First-principles data

crystal & symmetry & case & functional & remark & result \\
\hline
spinel Ti2MgO4 & - & - & LDA (VWN) & - & DOS within ~0.4 eV of E_F 0.566 states/eV per atom; maximum atom-resolved spin moment 0.000 μB \\
Mn6SSe4Te & P3m1 & - & AM05 & - & DOS within ~0.4 eV of E_F 0.468 states/eV per atom; spin polarisation near the Fermi level -28.63 %; maximum atom-resolved spin moment 4.111 μB \\
NbW3S8 & Pmm2 & - & r²SCAN+rVV10 & - & DOS within ~0.4 eV of E_F 0.216 states/eV per atom \\
Fe5B2Ge & I4/mcm & - & DFT-PBEsol & - & DOS within ~0.4 eV of E_F 0.886 states/eV per atom; spin polarisation near the Fermi level -41.59 %; maximum atom-resolved spin moment 2.174 μB \\
tetragonal Bi2Pt8Te & P4/mmm, #123 & at 1.5 GPa & LDA (VWN) & - & DOS within ~0.4 eV of E_F 0.429 states/eV per atom \\
monoclinic Zr3HfSi4 & Pm, #6 & on the lattice of HfTi3Si4 & DFT (LDA) & - & DOS within ~0.4 eV of E_F 0.244 states/eV per atom \\
monoclinic TiWO4 & P2_1/c, #14 & - & DFT-PBEsol & - & DOS within ~0.4 eV of E_F 0.548 states/eV per atom \\
Tl-2201 (CuBa2Tl2O6) & I4/mmm, #139 & +3% biaxial strain in the (100) plane, other dimensions held & DFT-PBEsol & doubtful & DOS within ~0.4 eV of E_F 0.106 states/eV per atom \\